gas-phase dissociative electron attachment e⁻ + SiMe2(nPr) → SiMe2⁻ + nPr by r2SCAN-D4//ωB97X-D3(BJ) (remark: not checked against measurements) => thermochemical threshold energy at 0 K 1.95 eV
gas-phase dissociative ionization e⁻ + HfEtCl3 → HfCl3 + C2H5⁺ + 2 e⁻ by CCSD(T)//ωB97X-D3(BJ) (remark: not checked against measurements) => thermochemical threshold energy at 0 K 11.25 eV
the gas-phase dissociative ionization e⁻ + Si(NH2)(OMe)2 → Si(NH2)(OMe)⁺ + OCH3 + 2 e⁻ by PBE0-D3(BJ)//ωB97X-D3(BJ) (remark: not checked against measurements) => thermochemical threshold energy at 0 K 10.94 eV
gas-phase dissociative ionization e⁻ + Si(OMe)3(OAc) → Si(OMe)2(OAc) + OCH3⁺ (rearranged) + 2 e⁻ by B2GP-PLYP-D3(BJ)//ωB97X-D3(BJ) (remark: not checked against measurements) => thermochemical threshold energy at 0 K 12.21 eV
dissociative electron attachment to gas-phase ReO$_{2}$(OH) yielding O⁻ and ReO(OH) by r2SCAN-D4//ωB97X-D3(BJ) (remark: not checked against measurements) => thermochemical threshold energy at 0 K 5.71 eV
gas-phase negative ion formation via e⁻ + CF$_{2}$BrI → CFBrI⁻ + F by ωB97M-V//ωB97X-D3(BJ) (remark: not checked against measurements) => thermochemical threshold energy at 0 K 2.43 eV
process NClBr$_{2}$(g) + e⁻ → NClBr(g) + Br⁺(g) + 2e⁻ by PBE0-D3(BJ)//ωB97X-D3(BJ) (remark: not checked against measurements) => thermochemical threshold energy at 0 K 12.75 eV
the gas-phase dissociative electron attachment e⁻ + SiI(NMe2) → SiI⁻ + NMe2 by r2SCAN-D4//ωB97X-D3(BJ) (remark: not checked against measurements) => thermochemical threshold energy at 0 K 2.04 eV
gas-phase ion-pair formation e⁻ + GaCp → Ga⁺ + Cp⁻ + e⁻ by r2SCAN-D4//ωB97X-D3(BJ) (remark: not checked against measurements) => thermochemical threshold energy at 0 K 8.06 eV
the gas-phase dissociative ionization e⁻ + GeCl2Br2 → GeCl2Br + Br⁺ + 2 e⁻ by PBE0-D3(BJ)//ωB97X-D3(BJ) (remark: not checked against measurements) => thermochemical threshold energy at 0 K 14.85 eV
dissociative electron attachment to gas-phase CrO$_{2}$(OH)$_{2}$ yielding O⁻ and CrO(OH)$_{2}$ by ωB97M-V//ωB97X-D3(BJ) (remark: not checked against measurements; unsure, as CCSD(T) disagrees; the double hybrid and the other functionals disagree) => thermochemical threshold energy at 0 K 2.36 eV
the gas-phase dissociative electron attachment e⁻ + SiMe3(NHMe) → SiMe3⁻ + NHMe by PBE0-D3(BJ)//ωB97X-D3(BJ) (remark: not checked against measurements) => thermochemical threshold energy at 0 K 3.41 eV
process SbOBr$_{2}$(g) + e⁻ → SbOBr(g) + Br⁺(g) + 2e⁻ by r2SCAN-D4//ωB97X-D3(BJ) (remark: not checked against measurements) => thermochemical threshold energy at 0 K 13.20 eV
gas-phase dissociative electron attachment e⁻ + ZnH(hmds) → ZnH⁻ + hmds, hmds: bis(trimethylsilyl)amido by B2GP-PLYP-D3(BJ)//ωB97X-D3(BJ) (remark: not checked against measurements) => thermochemical threshold energy at 0 K 3.44 eV
the gas-phase ion-pair formation e⁻ + TaO2H → TaO2⁺ + H⁻ + e⁻ by B2GP-PLYP-D3(BJ)//ωB97X-D3(BJ) (remark: not checked against measurements) => thermochemical threshold energy at 0 K 10.99 eV
gas-phase dissociative electron attachment e⁻ + AsH2Et → AsHEt + H⁻ by CCSD(T)//ωB97X-D3(BJ) (remark: not checked against measurements) => thermochemical threshold energy at 0 K 2.38 eV
dissociative electron attachment to gas-phase LuBr$_{3}$ yielding Br⁻ and LuBr$_{2}$ by r2SCAN-D4//ωB97X-D3(BJ) (remark: not checked against measurements) => thermochemical threshold energy at 0 K 1.29 eV
the gas-phase ion-pair formation e⁻ + Ti(NMe2)(OH)3 → Ti(OH)3⁺ + NMe2⁻ + e⁻ by r2SCAN-D4//ωB97X-D3(BJ) (remark: not checked against measurements) => thermochemical threshold energy at 0 K 9.81 eV
the gas-phase dissociative electron attachment e⁻ + CoCl2(py) → CoCl(py)⁻ + Cl, py: pyridine by ωB97M-V//ωB97X-D3(BJ) (remark: not checked against measurements; a ground state's spin is unsure; spin-contaminated) => thermochemical threshold energy at 0 K 2.80 eV
fragmentation of gaseous IrH(PF$_{3}$) into IrH and PF$_{3}$⁻ upon electron capture by PBE0-D3(BJ)//ωB97X-D3(BJ) (remark: not checked against measurements; includes a large, rough spin-orbit shift) => thermochemical threshold energy at 0 K 2.50 eV
the gas-phase dissociative electron attachment e⁻ + Mg(NH2)(OiPr) → Mg(OiPr) + NH2⁻ by B2GP-PLYP-D3(BJ)//ωB97X-D3(BJ) (remark: not checked against measurements) => thermochemical threshold energy at 0 K 2.83 eV
gas-phase negative ion formation via e⁻ + HCS → CS⁻ + H by ωB97M-V//ωB97X-D3(BJ) (remark: not checked against measurements) => thermochemical threshold energy at 0 K 2.08 eV
the gas-phase dissociative electron attachment e⁻ + C3F6 → C2F3⁻ + CF3, parent molecule: hexafluoropropene by B2GP-PLYP-D3(BJ)//ωB97X-D3(BJ) (remark: not checked against measurements) => thermochemical threshold energy at 0 K 2.30 eV
the gas-phase dissociative electron attachment e⁻ + SbH2Ph → SbHPh⁻ + H by ωB97M-V//ωB97X-D3(BJ) (remark: not checked against measurements) => thermochemical threshold energy at 0 K 1.29 eV
gas-phase dissociative ionization e⁻ + SnMe3I → SnMe2I⁺ + CH3 + 2 e⁻ by ωB97M-V//ωB97X-D3(BJ) (remark: not checked against measurements) => thermochemical threshold energy at 0 K 9.72 eV
process ZnClBr(g) + e⁻ → ZnBr(g) + Cl⁺(g) + 2e⁻ by ωB97M-V//ωB97X-D3(BJ) (remark: not checked against measurements) => thermochemical threshold energy at 0 K 17.36 eV
dissociative electron attachment to gas-phase CF$_{3}$O yielding F⁻ and COF$_{2}$, parent molecule: trifluoromethoxy radical by r2SCAN-D4//ωB97X-D3(BJ) (remark: not checked against measurements) => thermochemical threshold energy at 0 K -2.06 eV
ion-pair production in the gas phase (e + Ru(CO)$_{2}$(N$_{2}$) → CO⁺ + Ru(CO)(N$_{2}$)⁻ + e) by r2SCAN-D4//ωB97X-D3(BJ) (remark: not checked against measurements) => thermochemical threshold energy at 0 K 14.37 eV
gas-phase reaction e + ZrF(OH) → OH⁺ + ZrF + 2e by B2GP-PLYP-D3(BJ)//ωB97X-D3(BJ) (remark: not checked against measurements; a ground state's spin is unsure; spin-contaminated) => thermochemical threshold energy at 0 K 18.47 eV
gas-phase ion-pair formation e⁻ + Si(iPr)F2 → Si(iPr)F⁺ + F⁻ + e⁻ by ωB97M-V//ωB97X-D3(BJ) (remark: not checked against measurements) => thermochemical threshold energy at 0 K 9.97 eV
the gas-phase dissociative ionization e⁻ + S2F2 → SSF⁺ + F + 2 e⁻, parent molecule: disulfur difluoride by PBE0-D3(BJ)//ωB97X-D3(BJ) (remark: not checked against measurements) => thermochemical threshold energy at 0 K 12.46 eV
gas-phase dissociative ionization e⁻ + SrMe → Sr + CH3⁺ + 2 e⁻ by B2GP-PLYP-D3(BJ)//ωB97X-D3(BJ) (remark: not checked against measurements) => thermochemical threshold energy at 0 K 11.14 eV